First-principles data

MnCa2O4 in I4_1/acd, no. 142 by r2SCAN+U -> calcium phonon band centre 211 1/cm, manganese phonon band centre 350 1/cm, oxygen phonon band centre 416 1/cm
ZnAsF5 in C2/c, no. 15 by r²SCAN -> zinc phonon band centre 175 1/cm, arsenic phonon band centre 215 1/cm, fluorine phonon band centre 284 1/cm